Computed values

With GGA-PBEsol, we obtain for HfAu2In [Fm-3m] (remark: without LO-TO splitting) a highest-frequency Γ mode without LO–TO splitting of 129 1/cm.
With GLLB-SC, we obtain for TiSi2C3 [I-4m2] (+3% biaxial strain in the (001) plane, other dimensions held) (remark: doubtful) an electron band mass of 2.09 m_e.
Experimentally, Al0.5In0.5P (alloy, F-43m) has a smallest direct gap of 2.61 eV (film, 6e+17 carriers per cm³, p-type cladding layer in laser structure, photoreflectance). With GW (G₀W₀@PBE), we obtain for InAlP2 [P-4m2] a theoretical E_g^dir of 2.505 eV.
Calculations on Ta2W3 [R-3m] with GGA-PBEsol yield a volume per atom of 16.4 Å^3/atom.
Calculations on AlAu2Ti [Fm-3m, #225] with GGA-PBEsol (remark: without LO-TO splitting) yield a highest-frequency Γ mode without LO–TO splitting of 226 1/cm.
Calculations on CdPdF6 [R-3, #148] with GGA-PBEsol yield a K_0 of 30 GPa.
With PET-MAD-S 1.6 (machine-learned potential), we obtain for B2 ZrRu [Pm-3m] (-3% biaxial strain in the (001) plane) (remark: without LO-TO splitting) a highest-frequency Γ mode without LO–TO splitting of 192 1/cm.
Calculations on tetragonal yttrium dicarbide with GGA-PBE yield a mean density of states in a window of roughly ±0.2 eV centred on E_F of 0.256 states/eV per atom and a Fermi velocity averaged over the Fermi surface of 9.427 10⁵ m/s.
Calculations on inverse perovskite InSc3C with GGA-PBE (remark: without LO-TO splitting) yield a highest-frequency Γ mode without LO–TO splitting of 428 1/cm.
Calculations on Mo3Ta [P4/mmm, #123] with PET-OMAD-S (machine-learned potential) yield a volume per atom of 15.8 Å^3/atom.
With PW91, we obtain for B1 hafnium nitride a mean density of states in a window of roughly ±0.2 eV centred on E_F of 0.311 states/eV per atom and a Fermi velocity averaged over the Fermi surface of 10.74 10⁵ m/s.
When unstrained ZnS (zincblende, F-43m) is measured, the band gap is 3.7 eV (300 K). With HSE06@PBE, we obtain for zincblende zinc sulphide [F-43m, #216] (+0.5% uniaxial strain parallel to [111]) a theoretical E_g^dir of 3.374 eV.